Simulation summary

Q: What does r2SCAN meta-GGA give for erbium titanium rhenium silicide (Er2Ti2ReSi3) (I4/m, No. 87)?
A: The average volume per atom is 18 Å³ per atom.

Q: What does r²SCAN with spin-orbit coupling give for Lu2H2TeSe (Pmc21)?
A: The valence-band-edge spin splitting calculated with r²SCAN is 0.000 meV, the αR (VBM, r2SCAN) is 0.02 eV Å, the CB-edge spin splitting Δc from r2SCAN is 2 meV and the ΔE_valley (VBM, r2SCAN) is 0.000 meV.

Q: What does r²SCAN+rVV10 give for manganese chloride (Mn3Cl8) (R-3m, No. 166)?
A: The average volume per atom is 23 Å³ per atom.

Task: estimate the r2SCAN meta-GGA result for Cs2PtIrO4 (C2/m).
Answer: average volume per atom 22 Å³ per atom

Task: estimate the r2SCAN meta-GGA result for Ar4K2Te (P-6m2, No. 187).
Answer: ΔEf -0.4 eV per atom

Q: What does GGA-PBE give for K3Mn2Ge2O8 (C2, No. 5)?
A: The average volume per atom is 17 Å³ per atom.

Q: What does r2SCAN meta-GGA give for wurtz-kesterite Ag2ZnSiS4?
A: The average volume per atom is 21 Å³ per atom.

Q: What does r²SCAN+rVV10 give for cesium magnesium arsenide (CsMg4As3) (P4/mmm, No. 123)?
A: The net magnetization is 0.0 μ_B/atom.

Q: What does r²SCAN+rVV10 give for RbBeB3O6 (P1, No. 1)?
A: The ρ is 2.84 g/cm³ and the cohesive energy per atom is 6.34 eV per atom.

Q: What does r²SCAN+rVV10 give for BiMgO2I (P4mm, No. 99)?
A: The theoretical direct band gap is 2.82 eV.

Q: What does r²SCAN+U give for iron vanadium tungsten oxide (FeVWO7) (R3, No. 146)?
A: The ρ is 3.73 g/cm³ and the energy relative to competing phases is 54 meV per atom.

Task: estimate the r2SCAN meta-GGA result for potassium palladium fluoride (KPd2F5) (Imma, No. 74).
Answer: theoretical direct band gap 0.89 eV

Q: What does a study of an altermagnet's splitting in HSE06 (with r²SCAN's k-mesh correction) give for nickel iron vanadium oxide (NiFeVO5) (C2/c, No. 15) (remark: from a coarse k-mesh)?
A: The average altermagnetic splitting ⟨ΔE⟩ from HSE06 is 0.076 eV.

Task: estimate the r2SCAN meta-GGA result for sodium technetium hydride (NaTcH8) (Amm2, No. 38).
Answer: average volume per atom 9 Å³ per atom

Q: What does r²SCAN+U give for lithium chromium molybdenum oxide (Li4Cr3Mo5O16) (Cm, No. 8)?
A: The net magnetization is 0.6 μ_B/atom.

Task: estimate the r2SCAN meta-GGA result for radium lanthanum manganese oxide (RaLaMn2O5) (Pmc2_1, No. 26).
Answer: net magnetization 0.0 μ_B/atom

Q: What does r2SCAN meta-GGA give for NaTl-type LiCd?
A: The net magnetization is 0.0 μ_B/atom.

Task: estimate the r²SCAN+rVV10 result for thallium gold iodide (TlAuI4) (P2_1/c, No. 14).
Answer: ρ 6.61 g/cm³ and cohesive energy per atom 2.27 eV per atom

When CuSbSe2 (Pnma) is measured, the band gap is 1.09 eV (approximate value).
Q: What does HSEsol give for příbramite (copper antimony diselenide) (Pnma, No. 62)?
A: The theoretical direct band gap is 1.33 eV, the theoretical fundamental gap including spin–orbit effects is 1.19 eV, the ρ is 6.18 g/cm³ and the energy relative to competing phases is -27 meV per atom.

Task: estimate the r2SCAN meta-GGA result for Fe(CN)2 (P4_2/mnm, No. 136).
Answer: net magnetization 0.0 μ_B/atom

Task: estimate the r²SCAN+U result for strontium titanium vanadium oxide (Sr2TiVO6) (P4/mbm, No. 127).
Answer: average volume per atom 12 Å³ per atom

Task: estimate the r2SCAN meta-GGA result for YScCo2Ge4 (Amm2) (no spin).
Answer: ρ 6.65 g/cm³, cohesive energy per atom 4.66 eV per atom and N(EF) 0.429 per eV per atom

Task: estimate the r²SCAN+U result for cesium sodium nickel fluoride (Cs2NaNiF6) (C2/m, No. 12) (remark: the magnetic order is undecided).
Answer: largest atomic magnetic moment 2.24 μ_B, saturation magnetisation μ_0M_s 0.14 T and lowest energy among non-FM spin configurations, referenced to FM 0.0 meV per magnetic atom

Q: What does r²SCANh give for potassium ruthenium oxide (KRuO3) (R-3, No. 148)?
A: The largest atomic magnetic moment is 1.51 μ_B and the saturation magnetisation μ_0M_s is 0.00 T.